Q: What does GGA-PBEsol give for Zn$_2$ScAl$_3$O$_8$ (zinc scandium aluminum oxide) (R$\bar{3}$m)?
A: The lowest optical phonon at the zone centre (negative if imaginary) is 167.0 cm⁻¹, the mean electronic relative permittivity is 3.809, the long-wavelength refractive index (mean over directions) is 1.952 and the birefringence (extraordinary less ordinary index) is 0.073.